Calculated properties

Formula; Space group; Method; Remark; Formation enthalpy [eV per atom]
CHf₂In; R3m, No. 160; r2SCAN+SOC; doubtful: it includes the strain energy of another functional's geometry; -0.82
Ti2GeC; R-3m; HSE06 hybrid DFT; -; -0.85
La2Mn2O3S2; I4/mmm; r2SCAN+rVV10; not the ground state; -2.63
C₃MoW₂; Cm, No. 8; optB86b-vdW; doubtful: it includes the strain energy of another functional's geometry; -0.23
NbSe₄Te; C2/c, No. 15; rVV10; -; -0.31
Ag₃Pt; Pm3̄m, No. 221; rVV10; -; -0.01
HfZn; P4/nmm; r2SCAN meta-GGA; -; -0.17
Sn3Ge2Si3; P3m1; r2SCAN meta-GGA; -; 0.18
BiK₄SbZn; R3m, No. 160; r2SCAN+D3(BJ); -; -0.51
NTi₃; R3̄c, No. 167; DFT (PBEsol); -; -1.07
LaAuS3; P21/m; DFT (PBEsol); -; -1.11
ordered CdSe₀.₂₅S₀.₅Te₀.₂₅; Cm, No. 8; PET-OMat-S (machine-learned potential); -; -0.57
GaPt₁₀Sn; P1̄, No. 2; optB88-vdW; doubtful: it includes the strain energy of another functional's geometry; -0.14
Au₅GaSb; P4/mmm, No. 123; vdW-DF2; -; -0.02
ordered CaMgSi₀.₅Ge₂.₅; Pm, No. 6; DFT (PBEsol); -; -0.21
Hf3Ti6CN2; C2/m; SCAN+rVV10; -; -0.96